Crystal	Case	Functional	Remark	Bader charge on the Bi atom [e]	Volume enclosed by the zero-flux surfaces around Bi [Å^3]	m_Bi [μ_B]	Shortest Bi–X distance (X = any atom) [Å]
amorphous Pd₈₀Si₂₀ with one Pd atom replaced by Bi	mean over sites	r2SCAN	a learned potential made the glass	0.60	19.2	0	2.72